Calculated properties

beta-GaS (P6₃/mmc, no. 194), nanosheet, number of layers: 4 by PBE0@PBE -> conduction band minimum below the vacuum level 3.4 eV
In₂GaAlP₄ (Cm, no. 8), (010) surface plane, 4.0 Å thick film by PBE -> conduction band minimum below the vacuum level 3.6 eV
Cd₃SSeTe (P3m1, no. 156), (112̄0) surface plane, 8.7 Å thick film by HSE06 -> conduction band minimum below the vacuum level 3.8 eV
SnSb2S2Te2, neutral S-on-Te antisite (next to 3 Sb) in a sheet, under -0.5% of biaxial strain in its plane, 28-atom cell by optB86b-vdW (remark: doubtful) -> conduction band minimum below the vacuum level 4.4 eV
ThOS (P4/nmm, no. 129), (100) surface plane, 9.8 Å thick film by TPSS -> conduction band minimum below the vacuum level 2.9 eV
Al5P2As3 (I-4m2), (100) surface, 5.9 Å film by LDA -> conduction band minimum below the vacuum level 5.2 eV
Li₂AgCl₃ (Immm, no. 71), (010) surface plane, 10.5 Å thick film by revPBE -> conduction band minimum below the vacuum level 2.5 eV
GeSi₂N₄ (P2₁/m, no. 11), (010) surface plane, 7.4 Å thick film by revTPSS -> conduction band minimum below the vacuum level 4.6 eV
tetragonal perovskite SrHfO₃, (100) surface plane, 11.4 Å thick film by PBEsol -> conduction band minimum below the vacuum level 2.2 eV
BiSbSTe₂ (R3m, no. 160), nanosheet, number of layers: 2 by r2SCAN+rVV10 (remark: doubtful) -> conduction band minimum below the vacuum level 4.4 eV
Zn₃SSe₂ (P6₃mc, no. 186), (101̄0) surface plane, 3.4 Å thick film by HSEsol -> conduction band minimum below the vacuum level 3.1 eV
WMoS₂Se₂, Se-site Cl in a sheet, biaxial strain ε_∥ = +2.25%, Cl doping level 12.5% by HSE06 -> conduction band minimum below the vacuum level 4.1 eV
Sr₂ZrTiO₆ (I4/m, no. 87), (100) surface plane, 8.4 Å thick film by PBEsol -> conduction band minimum below the vacuum level 3.1 eV
3R-LaCuO₂, (112̄0) surface plane, 3.9 Å thick film by PBE -> conduction band minimum below the vacuum level 1.8 eV
BaTeO₃ (P2₁/m, no. 11), (001) surface plane, 13.5 Å thick film by SCAN -> conduction band minimum below the vacuum level 2.3 eV
Si, (001) surface plane, H-passivated thin film, t = 12.2 Å by PBE -> conduction band minimum below the vacuum level 3.9 eV
CdBiS₂Cl (Pnma, no. 62), (001) surface plane, 18.8 Å thick film by HSE06@PBE -> conduction band minimum below the vacuum level 3.8 eV
SnPbGe₆S₃Se₅, nanosheet by LDA (remark: doubtful) -> conduction band minimum below the vacuum level 3.8 eV
Hf₂TiSe₆ (C2/m, no. 12), nanosheet, 1-layer by rev-vdW-DF2 -> conduction band minimum below the vacuum level 5.4 eV
rutile SnO2 (P42/mnm), (100) surface, 7.2 Å film by HSE06@PBE -> conduction band minimum below the vacuum level 6.2 eV; vs experiment: SnO2 (P42/mnm): electron affinity 4.8 eV
HfO2 (Pca21), (100) surface, 5.2 Å film by HSE06@PBE -> conduction band minimum below the vacuum level 2.8 eV; vs experiment: HfO2 (phase not stated): electron affinity 2.5 eV
α-quartz GeO₂, (0001) surface plane, 7.6 Å thick film by r2SCAN -> conduction band minimum below the vacuum level 5.2 eV
CaZn₂As₂ (P3̄m1, no. 164), (112̄0) surface plane, 6.3 Å thick film by PBE+D3 -> conduction band minimum below the vacuum level 3.7 eV
greenockite (CdS), (112̄0) surface plane, 10.3 Å thick film by PBEsol -> conduction band minimum below the vacuum level 4.3 eV; vs experiment: CdS (P63mc): electron affinity 4.5 eV (n-type)
PbF₄ (I4/mmm, no. 139), nanosheet, number of layers: 2 by r2SCAN+D3(BJ) -> conduction band minimum below the vacuum level 8.2 eV
Sn₂ScBiSb₂Te₈, nanosheet by HSE06 (remark: doubtful) -> conduction band minimum below the vacuum level 4.3 eV
zinc-blende InAs (F-43m), (110) surface, 6.6 Å film by r2SCAN -> conduction band minimum below the vacuum level 4.4 eV; vs experiment: electron affinity 4.9 eV (single crystal, (110) face, photoelectric threshold minus gap)
AlAs, film with its surfaces parallel to the (101̄0) planes, ca. 14 Å thick by PBE+D3(BJ) -> conduction band minimum below the vacuum level 3.8 eV
CdHg₂Te₃ (Imm2, no. 44), (010) surface plane, 20.7 Å thick film by PBEsol -> conduction band minimum below the vacuum level 4.7 eV
rock salt RbH, (110) surface plane, 12.6 Å thick film by LDA -> conduction band minimum below the vacuum level 0.8 eV
ScPO₄ (I4̄, no. 82), (100) surface plane, 14.3 Å thick film by PBE -> conduction band minimum below the vacuum level 4.1 eV
cuprite Cu₂O, (111) surface plane, 9.9 Å thick film by PBE+U -> conduction band minimum below the vacuum level 4.2 eV; vs experiment: Cu2O (cuprite, Pn-3m): electron affinity 3.1 eV (300 K, approximate value)